## N adatom on Ru(0001) precovered with 7.9 F atoms per nm², periodic surface cell of 1.02 square nanometres
r2SCAN+rVV10//rev-vdW-DF2 results
remark: the same calculation in rev-vdW-DF2 missed its lab check on clean surfaces
formation energy (against NH3(g) and H2(g)): 0.16 eV
change in adsorption energy from the clean surface (positive if weaker): 0.54 eV

## CH3CH(CH2)OH adsorbed on Mo(110)
rev-vdW-DF2 results
remark: this method missed its lab check
formation energy (against CH4(g), H2O(g) and H2(g)): 1.29 eV